DFT results

- Al6ZnSiP8 [P3m1]: r2SCAN G-modulus 50 GPa, modulus of elasticity 127 GPa
- TlNbO4 [P2/c]: HSE06 volume per atom 12.7 Å3/atom